Calculated properties

gas-phase dissociation SiEt2Cl → SiEt2 + Cl / B2GP-PLYP-D3(BJ)//ωB97X-D3(BJ) (remark: not checked against measurements) / BDE at 0 K 3.84 eV